Task: estimate the r²SCAN result for HgAl2Te4 [P-42m].
Answer: C33 45.81 GPa, C44 20.33 GPa, ν_H 0.283, speed of sound (longitudinal, polycrystalline) 3.216 km s⁻¹, isotropic aggregate V_S 1.769 km s⁻¹ and Debye temperature Θ_D from the average sound velocity 183.3 K

Task: estimate the GGA-PBEsol result for CdGaPSe [R3m].
Answer: C33 136.6 GPa, C44 25.27 GPa, ν_H 0.301, speed of sound (longitudinal, polycrystalline) 4.520 km s⁻¹, isotropic aggregate V_S 2.411 km s⁻¹ and Debye temperature Θ_D from the average sound velocity 279.3 K

Task: estimate the GGA-PBEsol result for Lu4SbSe3 [I4/mmm].
Answer: C33 219.8 GPa, C44 16.81 GPa, ν_H 0.309, speed of sound (longitudinal, polycrystalline) 3.744 km s⁻¹, isotropic aggregate V_S 1.967 km s⁻¹ and Debye temperature Θ_D from the average sound velocity 230.7 K

Q: What does GGA-PBEsol give for Ba2CdO3 [I4/mmm] (on the lattice of Sr2CdO3)?
A: The C33 is 272.5 GPa, the C44 is 5.74 GPa and the ν_H is 0.413.

Q: What does GGA-PBEsol give for CaPbTeO6 [P312] (on the lattice of SrPbTeO6)?
A: The C33 is 67.84 GPa, the C44 is 21.31 GPa, the ν_H is 0.282, the speed of sound (longitudinal, polycrystalline) is 4.290 km s⁻¹, the isotropic aggregate V_S is 2.363 km s⁻¹ and the Debye temperature Θ_D from the average sound velocity is 316.2 K.

Q: What does r²SCAN give for Ti4MnMoNi2 [P4/mmm]?
A: The C33 is 307.4 GPa, the C44 is 39.51 GPa, the ν_H is 0.349, the speed of sound (longitudinal, polycrystalline) is 6.095 km s⁻¹, the isotropic aggregate V_S is 2.938 km s⁻¹ and the Debye temperature Θ_D from the average sound velocity is 409.2 K.

Q: What does GGA-PBEsol give for La2Ga2In2O [I4/mmm]?
A: The C33 is 113.7 GPa, the C44 is 16.54 GPa, the ν_H is 0.284, the speed of sound (longitudinal, polycrystalline) is 3.527 km s⁻¹, the isotropic aggregate V_S is 1.936 km s⁻¹ and the Debye temperature Θ_D from the average sound velocity is 223.9 K.

Task: estimate the HSE result for Zr2AlO [P63/mmc].
Answer: C33 244.1 GPa, C44 109.4 GPa, ν_H 0.246, speed of sound (longitudinal, polycrystalline) 6.853 km s⁻¹, isotropic aggregate V_S 3.975 km s⁻¹ and Debye temperature Θ_D from the average sound velocity 523.0 K

Q: What does GGA-PBEsol give for LuCu4 [I4/m]?
A: The C33 is 118.7 GPa, the C44 is 49.73 GPa, the ν_H is 0.373, the speed of sound (longitudinal, polycrystalline) is 3.965 km s⁻¹, the isotropic aggregate V_S is 1.784 km s⁻¹ and the Debye temperature Θ_D from the average sound velocity is 248.9 K.

Task: estimate the GGA-PBEsol result for Nb2Ir3Ru3 [P-3m1].
Answer: C33 582.6 GPa, C44 159.8 GPa, ν_H 0.282, speed of sound (longitudinal, polycrystalline) 5.902 km s⁻¹, isotropic aggregate V_S 3.250 km s⁻¹ and Debye temperature Θ_D from the average sound velocity 442.7 K

Q: What does r²SCAN give for MgB2SiN4 [I-42m]?
A: The C33 is 483.4 GPa, the C44 is 209.2 GPa, the ν_H is 0.238, the speed of sound (longitudinal, polycrystalline) is 12.22 km s⁻¹, the isotropic aggregate V_S is 7.162 km s⁻¹ and the Debye temperature Θ_D from the average sound velocity is 1179 K.

Q: What does HSE give for ordered Sr0.5Ca0.5CrO4 [I-4m2]?
A: The C33 is 179.2 GPa, the C44 is 29.33 GPa, the ν_H is 0.330, the speed of sound (longitudinal, polycrystalline) is 5.411 km s⁻¹, the isotropic aggregate V_S is 2.725 km s⁻¹ and the Debye temperature Θ_D from the average sound velocity is 371.7 K.